Within r2SCAN, carbon on the oxygen site in monoclinic HfO2 (at the O site with 3 Hf neighbors (average distance 2.08 Å), spin moment 0 μB in the +2 charge state and 1 μB in the +1 charge state, with the +2 charge state in a metastable structure) (remark: one charge is never the lowest (negative U); the spin is unsure; a lower electronic state was found; the host also self-traps holes; such barriers missed their lab check, and real ones can be far lower) is found to have a classical activation energy for hole capture at charge +1, from the CC diagram of 0.13 eV and a Marcus barrier for hole capture in charge state +1 of 0.12 eV.